With LAK on r2SCAN geometries, we obtain for an O atom (bonded to 1 In and 2 Ga; 2.94 Å from the defect) at an O vacancy holding one H (charge +1; as H on metal; the missing O was bonded to 2 Ga and 1 Zn; nearest metals Ga at 1.7 Å, Ga at 1.8 Å, Zn at 3.4 Å, Ga at 3.9 Å and In at 3.9 Å) in low-density amorphous structure of InGaZnO4 at 5.24 grams per cubic centimetre (remark: such values missed their lab check; a learned potential made the glass) a nuclear quadrupole coupling constant C_Q of ¹⁷O of 4.36 MHz.